In3Ga3AlAs7 (R3m) | DFT (PBEsol) | atomic volume 25.0 Å³/atom
Pb2CGe (No. 115) | DFT (PBEsol) | minimum optical phonon frequency ω_min at the Γ point (imaginary modes negative) 20.49 cm-1